| Crystal | Symmetry | Case | Functional | Remark | Result |
|---|---|---|---|---|---|
| gaseous InFI | - | name: fluoroiodoindium | binary-encounter-Bethe (BEB) theory on G0W0 levels//ωB97X-D3(BJ) | not checked against measurements | electron-impact ionization rate coefficient (Maxwellian electrons, kT = 2 eV) 4.6e-16 m³/s; electron-impact ionization rate coefficient (Maxwellian electrons, kT = 3 eV) 3.3e-15 m³/s; electron-impact ionization rate coefficient (Maxwellian electrons, kT = 5 eV) 1.9e-14 m³/s; electron-impact ionization rate coefficient (Maxwellian electrons, kT = 10 eV) 8.5e-14 m³/s |
| hydroxylated m-HfO2(001) at a bridging OH coverage of 7.6 nm⁻² | - | N atom (in C2H6HfN; bonded to 2 C and Hf) of the adsorbed product of the step O-H* + (O)2Hf(NMe2)2* → (O)3Hf(NMe2)* + HNMe2 (earlier: Hf(NMe2)4 binds at O-H and loses NMe2 as HNMe2, then the grafted group loses NMe2 as HNMe2 to another O-H), adsorbed at an areal density of 0.95/nm² | r2SCAN ΔSCF on r2SCAN+rVV10 geometries | not checked against measurements; the product may have lower forms | core-level N 1s binding-energy shift (relative to N bonded to 2 C and Hf in gaseous Hf(NMe2)4) -0.61 eV; initial-state part of the N 1s shift (relative to N bonded to 2 C and Hf in gaseous Hf(NMe2)4) 0.20 eV; final-state (screening) part of the N 1s shift (relative to N bonded to 2 C and Hf in gaseous Hf(NMe2)4) -0.81 eV |
| pristine NiSi(010) in the Pnma setting with b as the smallest lattice parameter | - | surface Ni atom (bonded to 4 Si, and to 2 C of the adsorbate; 0.3 Å above the adsorbate-free surface's top heavy atom) beside intact adsorbed pyrrole, adsorbed at an areal density of 0.89/nm² | RPBE ΔSCF on r2SCAN+rVV10 geometries | its lab check passed, but had no case like this; the thin slab distorts; the surface is metastable, as it has a lower form | core-level Ni 2p3/2 binding-energy shift (relative to the substrate's own line) -0.47 eV |
| individual Ag adatom at the Ir(111) B-step with triangular microfacets | - | - | transition-state theory on RPBE with r2SCAN+rVV10's prefactor | the same calculation in r2SCAN+rVV10 missed its lab check on barriers | rate per path of descending the step by a hop (25 °C) 6e+07 s⁻¹; rate per path of descending the step by a hop (100 °C) 4.5e+08 s⁻¹; rate per path of descending the step by a hop (250 °C) 4.6e+09 s⁻¹; rate per path of descending the step by a hop (400 °C) 1.6e+10 s⁻¹ |
| a 6-atom Ag cluster on α-cristobalite SiO2(101) with 2.4 OSiMe3 and 2.4 OH per nm² | - | unreacted with the surface | r2SCAN+rVV10 | this method missed its lab check; may include a change of the surface itself; an atom lies within the surface; a lower flat form between the capping groups may have been missed; the flat form isn't level | energy of the heaped or upright form less the flat-lying form -0.66 eV |
| the aqueous conversion of [Sc(C6H4O2)(H2O)4]⁺ (octahedral, singlet, ligand bound by 2 phenolic O) to [Sc(C6H5O2)(OH)(H2O)3]⁺ (octahedral, singlet, ligand bound by 1 phenolic O and 1 phenolic OH, protonated at coordinated phenolic O) | - | balanced by liquid water; ligand, in any protonation state: catecholate | r2SCAN-D4/SMD//B3LYP-D4 with no outer waters | not checked against measurements | standard Gibbs energy change at 25 °C 18.2 kJ/mol |
| interstitial H near the interface of HfSiO4 on Si(001) | - | 0.1 Å into the amorphous HfSiO4 from interface 2, the lower (001) face of Si against HfSiO4, bonded to 2 Si at charge +1, bonded to 1 Si at charge -1 | HSE06 | one site in one model | net spin moment (charge state 0) 1 μB; length of the H atom's shortest bond, to Si (charge state 0) 1.501 Å; intrinsic atomic orbital (IAO) charge of the H atom (charge state 0) -0.12 e; largest Hirshfeld spin of one atom, on Si (charge state 0) 0.46 μB |
| gold (Au) | No. 225 | Cl interstitial, lowest-energy site, Cl referenced to gas-phase Cl2 | PBEsol on rescaled r2SCAN geometries | not checked against measurements; the small cell strains the interstitial, raising its energy | solution energy (without zero-point energy) 3.34 eV; solution energy (with zero-point energy from r2SCAN) 3.37 eV |
| AlN(10-10), with one OH on each top Al and one H on each top N | - | reaction O-H* + InMe3 → O-InMe2* + CH4 (first ligand exchange), 0.93 nm² cell | RPBE//r2SCAN+rVV10 | not checked against measurements | adsorption energy before reaction (negative if bound) 0.14 eV; reaction energy (from the separated reactants to the separated products) -1.05 eV; reaction energy (from the separated reactants to the adsorbed products, before desorption) -0.95 eV; desorption energy of the gaseous product -0.10 eV |
| slab of GaN with SiO2-covered polar faces | - | added F atom (bonded to 1 Si at 1.68 Å and 1 Ga at 2.09 Å with an angle of 120°; 1.0 Å into the amorphous SiO2 from the interface at the Ga face (0001) of GaN) at an O vacancy with added F (charge 0; spin moment 1 μB; 1.0 Å into the amorphous SiO2 from the interface at the Ga face (0001) of GaN) in a stack | HSE06 | one small model of the interface | intrinsic-atomic-orbital (IAO) charge of F (ground state) -0.47 e |
| beta-Ga2O3 | C2/m | Hf on Ga's site next to interstitial O, in its lowest form at each charge | HSE06 | not checked against measurements | lowest principal value of the elastic dipole (positive if it expands the crystal) (charge +1, Fermi level at the valence band top) 13.8 eV; middle principal value of the elastic dipole (positive if it expands the crystal) (charge +1, Fermi level at the valence band top) 17.4 eV; highest principal value of the elastic dipole (positive if it expands the crystal) (charge +1, Fermi level at the valence band top) 20.1 eV |
| anatase (titanium dioxide) | - | substitutional Co impurity at the Ti site, charge +1, spin 1, about Cs symmetry, nucleus: O with 1 Co at 1.90 Å and 2 Ti at 1.92 to 1.98 Å, 1.9 Å from the atom with the most spin, mean of 2 alike | r2SCAN on HSE06 geometries | a lower, rearranged state exists | quadrupole coupling eQVzz/h of ¹⁷O -5.48 MHz; net spin on the atom (in its Voronoi cell) -0.026 electrons |